First-principles data

We ran ωB97M(2)//PBE0-D3(BJ) on the gas-phase reaction Nb(NEt2)5 + NH3 → Nb(NH2)(NEt2)4 + HNEt2 (remark: not checked against measurements; the barrier from the reactants' complex may be much higher) and found that its apparent enthalpy barrier of the single step at 298 K, relative to infinitely separated reactants is 41.3 kJ mol⁻¹.
When near-interface V_N in a SiO2/Si3N4 stack (at a depth of 1.1 Å in amorphous SiO2 from interface 1, 3-fold coordinated by Si, E_F = E_VBM of a-Si3N4, relative to molecular N2) is calculated with HISS (remark: one site in one model; probably a metastable form; not checked against measurements), the defect formation energy E_f for q = 0 is 4.40 eV.
When an In atom (neighbours O at 2.13, 2.13, 2.16 and 2.20 Å; nearest metal Zn at 2.82 Å; 3.67 Å from the defect) with the most spin in its sphere at an O vacancy holding one H (charge 0; as H on metal; the missing O was bonded to 1 In, 2 Ga and 1 Zn; nearest metals Ga at 1.8 Å, In at 2.5 Å, Ga at 2.6 Å, Zn at 2.6 Å and Zn at 3.3 Å) in low-density amorphous InGaZnO4 (5.53 g/cm³) is calculated with r2SCAN (remark: a learned potential made the glass; it may ionize in a larger cell; this form is never the stable one in HSE06), the s contribution to the local spin moment in the PAW sphere is 0.142 electrons, the l = 1 projected spin population in the atom's PAW augmentation sphere is 0.094 electrons and the d-orbital spin population in the atom's PAW sphere is 0.002 electrons.
We ran harmonic transition-state theory on optB88-vdW//rev-vdW-DF2 on the reaction PhEt* + O* → cyclo[C(CH2CH2)CHCHCHCHCH]* + OH* on Ru(10-15) (PhEt: ethylbenzene) (remark: the same calculation in rev-vdW-DF2 missed its lab check on barriers) and found that its log10 k_fwd (s⁻¹ per site, unit coverages) at 200 °C is -3.7, its log10 k_fwd (s⁻¹ per site, unit coverages) at 300 °C is -1.0, its log10 k_fwd (s⁻¹ per site, unit coverages) at 400 °C is 1.0 and its log10 k_b (s⁻¹ per site, unit coverages) at 300 °C is -0.2.
When germanium interstitial in methylated silica glass (SiCOH) with two methyls per three silicon atoms (in charge state +1, E_F = (E_VBM + E_CBM)/2, averaged over the most favourable site per cell) is calculated with HSE06 on r2SCAN geometries (remark: not checked against measurements; the glass is a bond-switching model), the solution energy with a gas-phase Ge atom as reference is -0.63 eV.
When the decomposition of adsorbed CH2NH to adsorbed CHNH and adsorbed H on the silicon-terminated (10-11) face of hexagonal MoSi2 is calculated with rev-vdW-DF2 (remark: not checked against measurements), the reaction energy with each species adsorbed separately is -0.07 eV.
We ran transition-state theory on RPBE//r2SCAN+rVV10 on the reaction CH3* + H* → CH4(g) (recombinative desorption) at two bonded surface atoms (Ga-CH3 and As-H) on otherwise clean GaAs(111)A-2×2 (in-plane supercell area 1.66 nm²) (remark: r2SCAN+rVV10 missed its lab check on barriers; a higher saddle may lie on the way) and found that its log10 of the rate constant in s⁻¹ at 400 °C is 2.7, its log10 of the rate constant in s⁻¹ at 550 °C is 4.6 and its log10 of the rate constant in s⁻¹ at 700 °C is 5.9.
We ran rev-vdW-DF2//r2SCAN+rVV10 on the reaction 1/2 Br2(g) → Br(surface) on Br-covered Mo(110) at a coverage of 4.8 Br atoms/nm², starting from the clean surface (0.84 nm² slab cell) (remark: r2SCAN+rVV10 missed its lab check) and found that its integral reaction energy at this coverage, averaged from zero coverage is -2.82 eV and its interval-averaged reaction energy (coverage from 3.6/nm² to the current coverage) is -2.78 eV.
When the etch step (*O)2SiF2 + CH3F(g) → (*O)SiF3 + *OCH3 (CH3F breaking the Si-O back bond) on α-quartz SiO2(0001) with a silanol number of 9.7 OH/nm² (all geminal) (A_cell = 1.44 nm²) is calculated with transition-state theory on RPBE//r2SCAN+rVV10 (remark: r2SCAN+rVV10 missed its lab check on barriers), the base-10 logarithm of the reaction rate in s⁻¹ per unoccupied site, starting from the gaseous reactant at 1 Torr and 25 °C is -62.5, the base-10 logarithm of the reaction rate in s⁻¹ per unoccupied site, starting from the gaseous reactant at 1 Torr and 250 °C is -35.1 and the base-10 logarithm of the reaction rate in s⁻¹ per unoccupied site, starting from the gaseous reactant at 1 Torr and 600 °C is -20.3.
We ran PBEsol at r2SCAN's lattice on the Cl_C–H_i center in 4H-carborundum (4H structure, net charge -1, near-Cs geometry, strictly C1) and found that its d_min(H–Si) at the defect is 1.519 angstrom.
When an In atom (bonded to 6 O at 2.13 to 2.39 Å) in amorphous In-Ga-Zn oxide (In:Ga:Zn = 2:1:1) (defect-free, quenched sample 2) is calculated with r2SCAN (remark: such values missed their lab check, which had only other elements; a learned potential made the glass), the ¹¹⁵In NMR quadrupolar coupling parameter C_Q is 143 MHz and the EFG asymmetry parameter η is 0.20.
When the reaction N-H* + Ru(tmm)(CO)3 → N-Ru(CO)3(tmm·H)* (Ru(tmm)(CO)3 = tricarbonyl(trimethylenemethane)ruthenium) at a full inhibitor layer of butylamine (bound by BuNH2 → C4H11N*; 1.7 per nm²) on amorphous Si3N4 with 4.3 NH2 and 4.3 NH per 100 Å² of surface (1.16 nm² periodic slab, gas held at 10 Pa) is calculated with transition-state theory on ωB97M-V//r2SCAN+rVV10 (remark: not checked against measurements; a higher saddle may lie on the way; an unconfirmed saddle; its edge-sharing tetrahedra may be unusually reactive; one patch of a glass that a learned potential made; other bonds change too; the product can fall back, so it assumes a further step that takes 1 s; the slab has a lower form; with estimated vibrations), the lg(r_net / s⁻¹) per site, competing pathways excluded, T = 150 °C is -10.2, the lg(r_net / s⁻¹) per site, competing pathways excluded, T = 250 °C is -8.6 and the lg(r_net / s⁻¹) per site, competing pathways excluded, T = 350 °C is -7.7.
We ran RPBE//rev-vdW-DF2 on CH3CHC on Rh(211) (remark: the same calculation in rev-vdW-DF2 missed its lab check) and found that its formation energy relative to CH4(g) and H2(g) is 3.09 eV.
When the gas-phase reaction Pd(iPrCp)2 → Pd(iPrCp) + iPrCp is calculated with a collision-limit estimate on ωB97M(2)//PBE0-D3(BJ) (remark: not checked against measurements; a ground state's spin is unsure), the log10 of the upper limit to the high-pressure-limit rate constant (s⁻¹) at 200 °C is -8.9, the log10 of the upper limit to the high-pressure-limit rate constant (s⁻¹) at 300 °C is -3.6 and the log10 of the upper limit to the high-pressure-limit rate constant (s⁻¹) at 400 °C is 0.1.
When Mo on C's site in C in Fd-3m (net spin 1 μB at charge +1 and 2 μB at charge 0) is calculated with HISS (remark: such values missed their lab check), the vertical optical emission energy, conduction band to defect, charge +1 before capture is 4.86 eV, the vertical absorption energy for exciting an electron from the defect at charge 0 to the conduction band is 5.03 eV, the vertical emission energy for radiative hole capture at charge state 0 is 0.98 eV and the vertical optical transition energy for hole ionization at q = +1 is 1.16 eV.
We ran BEEF-vdW on rev-vdW-DF2 geometries on an ordered monolayer of the amine C18H39N (R-NH2 → RNH2*, R = octadecyl) on bare Cu(100) (4.51 molecules per nm², 2 per cell) (remark: this kind of calculation missed its lab check; such changes were mostly too negative) and found that its ΔWF upon coating is -2.61 eV.
We ran r2SCAN with HSE06 band edges + a polaron self-interaction correction on a Ge_Zr center in ordered Hf0.5Zr0.5O2 in P-1 (alloy with an ordered atomic arrangement) (remark: a charge may not be stable; the host's gap may be too narrow; the carriers probably lie mostly on the host's atoms) and found that its (+/0) charge transition level above the VBM is 0.80 eV and its (+/0) charge transition level below the CBM is 4.58 eV.
When a Ga atom (neighbours O at 1.85, 1.86 and 1.92 Å; nearest metal In at 3.16 Å; 1.8 Å from the defect) with the most spin in its sphere at an O vacancy (charge +1; the missing O was bonded to 2 In and 1 Ga; nearest metals Ga at 1.8 Å, In at 2.5 Å, In at 2.6 Å, Ga at 2.9 Å and In at 3.6 Å) in amorphous In-Ga oxide (In:Ga = 3:1) is calculated with LAK on r2SCAN geometries (remark: not checked against measurements; a learned potential made the glass; it may ionize in a larger cell; the isotropic part lacks core polarization; this form is never the stable one in HSE06), the isotropic hyperfine coupling a_iso of gallium-69 is 2332 MHz, the ⁶⁹Ga principal HFCC (smallest in magnitude) is 2257 MHz, the intermediate-magnitude principal value of the ⁶⁹Ga hyperfine tensor is 2259 MHz and the ⁶⁹Ga hyperfine principal value (largest in magnitude) is 2480 MHz.
When the dissociation of an isolated GeH3(OH) molecule into GeH2(OH) and H⁻ upon capture of a free electron is calculated with B2GP-PLYP-D3(BJ)//ωB97X-D3(BJ) (remark: not checked against measurements), the thermodynamic threshold (T = 0 K) is 2.95 eV.
When w-AlN with Zn at 6.25% of the metal sites and charge-balancing vacancies at 2.08% of the N sites (zero stress, single Al45Zn3N47 SQS, lowest-energy unconstrained switching path found, 48 f.u. reversed) is calculated with PBEsol (remark: not checked against measurements), the barrier height for polarization switching is 81.4 meV per formula unit.
We ran HSE06-D3(BJ)//r2SCAN+rVV10 on the reaction O-H* + HfCl4 → O-HfCl3* + HCl on model native oxide of Mo: a-MoO3, 4.1 OH nm⁻² (in-plane cell area 1.46 nm²) (remark: not checked against measurements; one patch of a glass that a learned potential made) and found that its ΔE_rxn (separated reactants → adsorbed products) is -0.64 eV, its reaction energy from the separated reactants to the separated products is -0.09 eV and its reaction energy for desorption of the gaseous product is 0.55 eV.
We ran optB88-vdW//rev-vdW-DF2 on the reaction CH3N(CH2)CHCHNCH3* → CH3N(CH)CHCHNCH3* + H* on Co/Si-terminated CoSi(100) (remark: not checked against measurements) and found that its reaction energy with each species adsorbed separately is 0.18 eV.
When bis(ethylcyclopentadienyl)ruthenium adsorbed on a full inhibitor layer of acetic acid (bound by AcOH + OH* → C2H3O2* + H2O; 3.4 per nm²) on amorphous WO3 with an OH density of 4.1 nm⁻², as a model of native W oxide (in-plane cell area 1.46 nm²) is calculated with r2SCAN+rVV10 (remark: may be too low, as electrons probably enter the slab's coarsely sampled conduction band; one patch of a glass that a learned potential made), the shortest adsorbate–surface H–O distance (H of the adsorbate, O of the surface) is 2.43 angstrom, the h(Ru) of the precursor above the uppermost heavy atom of the unperturbed layer is 0.9 angstrom and the total Bader charge of the adsorbed molecule is 0.24 e.
When the gas-phase electron-impact dissociative ionization CdF2 + e⁻ → F⁺ + CdF + 2e⁻ is calculated with CCSD(T)//ωB97X-D3(BJ) (remark: not checked against measurements), the thermodynamic threshold (T = 0 K) is 21.76 eV.
We ran transition-state theory on r2SCAN+rVV10 on the reaction Hacac → C5H7O2* + H* (by C-H scission, with the H going to the surface's N; Hacac = acetylacetone (enol)) on pristine (100) surface of TiN (1.16 nm² periodic slab, gas held at 10 Pa) (remark: this method missed its lab check on sticking probabilities; with estimated vibrations) and found that its log10 of the pre-exponential factor for the reaction from the adsorbed state in s⁻¹ at 250 °C is 14.4 and its log10[k(250 °C)/s⁻¹] for the adsorbed precursor state reacting is 0.9.
When the reaction B-O + H2O → B-OH + H-O of one molecule with one B-O bond in borosilicate glass with four B to 15 Si (modelled as Si30B8O72) (at one 1.36 Å bond picked for a low transition state, with the attacked B bonded to 3 O, and the leaving O to 1 B and 1 Si at an angle of 141° to the bond, before the molecule comes) is calculated with r2SCAN+rVV10 (remark: the glass is a bond-switching model), the net charge on the attacked B by Bader partitioning is 2.43 e and the Bader charge q(O) of the leaving atom is -1.63 e.
We ran r2SCAN + T-matrix and Boltzmann transport on a Ga_Si center in c-elemental silicon (1×10²⁰ cm⁻³ of defects in the -1 charge state, neglecting phonon-carrier scattering) (remark: this method missed its lab check on dopants that give free carriers) and found that its avg. phonon-defect scattering rate (ΔM only, f = 1 THz) is 0.063 ns⁻¹, its avg. phonon-defect scattering rate (ΔM only, f = 1.5 THz) is 0.37 ns⁻¹, its avg. phonon-defect scattering rate (ΔM only, f = 2 THz) is 1.6 ns⁻¹, its avg. phonon-defect scattering rate (ΔM only, f = 3 THz) is 28 ns⁻¹, its avg. phonon-defect scattering rate (ΔM only, f = 4 THz) is 76 ns⁻¹ and its avg. phonon-defect scattering rate (ΔM only, f = 6 THz) is 37 ns⁻¹.
We ran RPBE//rev-vdW-DF2 on monatomic carbon adsorbed on the (111) facet of NiSi terminated by both Ni and Si after adsorption of 13.0 silicon atoms per square nanometer (slab cell with a surface area of 1.16 nm²) (remark: the same calculation in rev-vdW-DF2 missed its lab check on clean surfaces; the surface itself rearranges) and found that its formation energy relative to CH4(g) and H2(g) is 2.88 eV and its change in adsorption energy relative to the clean surface (positive = weaker binding) is 0.62 eV.
When La–Ga co-doped polar o-phase Hf0.5Zr0.5O2 (Pca2_1) with La on 3.12% and Ga on 3.12% of cation sites, compensated by vacancies on 1.56% of O sites (fully relaxed at zero stress, one Hf15Zr15LaGaO63 special quasirandom structure, uniform switching path that exchanges the polar and spacer layers) is calculated with r2SCAN (remark: not checked against measurements), the ΔE between final and initial polarization states, E_final − E_initial, with dopants kept on their original sites is 14.6 meV per formula unit and the ferroelectric polarization P_s along c, half of the total reversal 2P_s is 45.6 μC/cm2.
We ran HSE06 on the Σ19 (532)[-111] symmetric tilt grain boundary in rock-salt MgO (remark: not checked against measurements) and found that its GBE (grain boundary energy) is 2.624 J m⁻².
We ran RPBE on B segregated to the coincidence interface between Mo(110) and N-terminated wurtzite AlN(000-1) (one impurity atom per 0.84 nm², near-coincidence match of 6:5 surface cells, in-plane rotation 19.5°, misfit accommodated by straining AlN 1.4% and -0.6%) (remark: the same calculation in r2SCAN missed its lab check; an idealized interface, with no sites tried inside the AlN) and found that its Rice-Wang change in work of separation per solute atom, solute on the Mo fracture surface (negative if embrittling) is 0.20 eV.
We ran r2SCAN on PdTl2 in I4/mcm (at the r2SCAN equilibrium geometry) and found that its product of bulk resistivity and electron mean free path for current along a, with constant mean free path is 14.0 ×10⁻¹⁶ Ω m², its ρ₀λ product along c (constant mean free path approximation) is 18.0 ×10⁻¹⁶ Ω m² and its ρλ (constant λ, from direction-averaged σ) is 15.1 ×10⁻¹⁶ Ω m².